| compound | method | remark | volume per cation [Å³] | energy above the bulk wurtzite phase (P63mc) [meV per cation] |
|---|---|---|---|---|
| bulk zinc blende (F-43m) ZnO | r2SCAN+rVV10 | not checked against measurements | 23.48 | 17.1 |